Computed values

transition-state theory on RPBE//r2SCAN+rVV10 gives the etch step (*O)3SiF + Cl(g) → (*O)2SiClF + *O• (Cl• breaking the Si-O back bond, from the Si side) on amorphous SiO2 with 4.1×10¹⁴ F atoms/cm² (initial first coordination shell of one Si: F at 1.56 Å and O at 1.61, 1.62, 1.63 Å, in-plane cell area 1.45 nm²) (remark: r2SCAN+rVV10 missed its lab check on barriers; one patch of a glass that a learned potential made; one site of one small amorphous model; semilocal DFT tends to lower or remove radicals' barriers; the surface is metastable, as it has a lower form; without the halogen atom's spin-orbit coupling) a log10 of the rate of crossing the barrier in s⁻¹ (from the gas at 1 Torr, per free site, 25 °C) of -13.1, a log10 of the rate of crossing the barrier in s⁻¹ (from the gas at 1 Torr, per free site, 250 °C) of -5.9 and a log10 of the rate of crossing the barrier in s⁻¹ (from the gas at 1 Torr, per free site, 600 °C) of -1.9.